DFT results

At the HISS level, Bi substituting for As in Zr3Ti3SiAs2 (P31m) (1 in 6) shows a density of states within about 0.4 eV of the Fermi energy of 0.335 states/eV per atom.

According to r2SCAN meta-GGA, Nb3Mo9S6AsSe17 (P31m) has a density of states within about 0.4 eV of the Fermi energy of 0.318 states/eV per atom.

At the HSE06 hybrid DFT level, a neutral yttrium vacancy (VY) in Y2RuCoSi2 (P-4m2) (24 atoms/cell) shows a density of states within about 0.4 eV of the Fermi energy of 0.397 states/eV per atom.

According to r2SCAN meta-GGA, Zr substituting for Ti (3-fold site) in Ti4W4C5 (R3m) (1 in 8) has a density of states within about 0.4 eV of the Fermi energy of 0.445 states/eV per atom.

At the r2SCAN+rVV10 level, a neutral palladium antisite on the nickel site (PdNi) (site 2 of 7) in CoPdNi10 (Imm2) (36 atoms/cell) shows a density of states within about 0.4 eV of the Fermi energy of 1.267 states/eV per atom, a degree of spin polarisation around E_F of -76.53 %, a total magnetic moment per cell of 28.24 μB and a largest on-site spin moment of 2.058 μB.

At the HSE06 hybrid DFT level, Ta2Nb3CN4 (P-6m2) shows a density of states within about 0.4 eV of the Fermi energy of 0.239 states/eV per atom.

According to HSE06 hybrid DFT, platinum incorporated on the yttrium sublattice (PtY) in CrB-type YSi (Cmcm) (with 6.25% platinum) has a density of states within about 0.4 eV of the Fermi energy of 0.415 states/eV per atom.

According to HSE06 hybrid DFT, Sr2Zn3InAl4 (C222) has a density of states within about 0.4 eV of the Fermi energy of 0.281 states/eV per atom.

According to r2SCAN meta-GGA, cadmium incorporated on the indium sublattice (CdIn) in MgSc2In (P4/mmm) (on 1 of 8 sublattice sites) (remark: doubtful: the average over energy may be far from the value at the Fermi level itself, and can even change the other way) has a density of states within about 0.4 eV of the Fermi energy of 0.802 states/eV per atom.

According to DFT (PBEsol), titanium incorporated on the vanadium sublattice (Ti_{V}) (site 2 of 3) in ScV3Ru4 (P4/mmm) (on 1 of 12 sublattice sites) has a density of states within about 0.4 eV of the Fermi energy of 1.140 states/eV per atom.

According to HSE06 hybrid DFT, germanium incorporated on the arsenic sublattice (GeAs) (site 3 of 5) in ordered MoP0.75As1.25 (Cm) (on 1 of 15 sublattice sites) has a density of states within about 0.4 eV of the Fermi energy of 0.209 states/eV per atom.

According to DFT (PBEsol), Y3CoTe (P21/m) has a density of states within about 0.4 eV of the Fermi energy of 0.948 states/eV per atom.

According to r2SCAN+SOC, Ba2ScSnO6 (Fm-3m) has a density of states within about 0.4 eV of the Fermi energy of 0.712 states/eV per atom.

According to r2SCAN meta-GGA, a neutral native strontium interstitial (Sr_{i}) in SrLaSi4 (I-4m2) (30 atoms/cell) has a density of states within about 0.4 eV of the Fermi energy of 0.348 states/eV per atom.

According to HSEsol, Y4Si3 (I-43d) (remark: doubtful: the average over energy may be far from the value at the Fermi level itself, and can even change the other way) has a density of states within about 0.4 eV of the Fermi energy of 0.340 states/eV per atom.

At the HSE06 hybrid DFT level, Pd3Au2Al (Cmmm) shows a density of states within about 0.4 eV of the Fermi energy of 0.223 states/eV per atom.

At the DFT (PBEsol) level, LaYFe2CSi2 (Cm) shows a density of states within about 0.4 eV of the Fermi energy of 0.520 states/eV per atom, a VRH shear modulus G of 68.33 GPa, a Young's modulus (Voigt–Reuss–Hill average) of 170.9 GPa, a maximum zone-centre phonon frequency ω_max of the modelled cell of 836.7 cm^-1, a mixing energy relative to Y2Fe2CSi2 and La2Fe2CSi2 in the C2/m structure of 24.41 meV atom⁻¹ and a Poisson's ratio (Voigt–Reuss–Hill average) of 0.251.

According to MN15-L, neutral oxygen at an interstitial site (O_{i}) in Mg4RhNi (I422) (24 atoms/cell) has a density of states within about 0.4 eV of the Fermi energy of 0.388 states/eV per atom.

According to r2SCAN meta-GGA, ordered Zr0.5Ti0.5AsTe (Imm2) has a density of states within about 0.4 eV of the Fermi energy of 0.215 states/eV per atom.

At the DFT (PBEsol) level, cadmium incorporated on the gallium sublattice (CdGa) (site 1 of 3) in Ca2Au3InGa4 (P-4m2) (with 5% cadmium) shows a density of states within about 0.4 eV of the Fermi energy of 0.421 states/eV per atom.

According to r2SCAN+SOC, gallium incorporated on the aluminum sublattice (GaAl) in D03 Cu3Al (on 1 of 8 sublattice sites) has a density of states within about 0.4 eV of the Fermi energy of 0.263 states/eV per atom.

According to WC, a neutral indium antisite on the zinc site (InZn) in ZrCoZnIn (F-43m) (32 atoms/cell) has a density of states within about 0.4 eV of the Fermi energy of 0.390 states/eV per atom.

According to DFT (PBEsol), Al substituting for Si in HfWSi (Pnma) (1 in 8) has a density of states within about 0.4 eV of the Fermi energy of 0.361 states/eV per atom.

According to r2SCAN+rVV10, iron incorporated on the copper sublattice (FeCu) in CaCu3Ir4O12 (Im-3) (on 1 of 6 sublattice sites) (remark: doubtful: the average over energy may be far from the value at the Fermi level itself, and can even change the other way) has a density of states within about 0.4 eV of the Fermi energy of 0.456 states/eV per atom.

According to HSE12s, a neutral gold vacancy (VAu) in Sr2Au (Pnnm) (24 atoms/cell) has a density of states within about 0.4 eV of the Fermi energy of 0.640 states/eV per atom.

According to r2SCAN+SOC, a neutral silver vacancy (VAg) (site 3 of 3) in Ag5Cu (P4/mmm) (24 atoms/cell) has a density of states within about 0.4 eV of the Fermi energy of 0.267 states/eV per atom.

At the r2SCAN meta-GGA level, La8SiBi5 (I-4) shows a density of states within about 0.4 eV of the Fermi energy of 0.896 states/eV per atom.

According to r2SCAN+SOC, zinc incorporated on the silicon sublattice (ZnSi) (8-fold site) in CaNi4Si6 (I-42m) (on 1 of 18 sublattice sites) has a density of states within about 0.4 eV of the Fermi energy of 0.336 states/eV per atom.

According to HSE06 hybrid DFT, a neutral molybdenum antisite on the niobium site (MoNb) in NbMo5 (C2/m) (36 atoms/cell) has a density of states within about 0.4 eV of the Fermi energy of 0.437 states/eV per atom.

At the r2SCAN meta-GGA level, germanium incorporated on the antimony sublattice (GeSb) (site 1 of 2) in Sr8Sb5Te (I-4) (on 1 of 10 sublattice sites) shows a density of states within about 0.4 eV of the Fermi energy of 0.489 states/eV per atom.

According to DFT (PBEsol), ScMnPb (P-62m) has a density of states within about 0.4 eV of the Fermi energy of 0.926 states/eV per atom, a degree of spin polarisation around E_F of -38.90 % and a largest on-site spin moment of 2.644 μB.

At the revTPSS level, MoOI4 (P1) shows a density of states within about 0.4 eV of the Fermi energy of 0.553 states/eV per atom.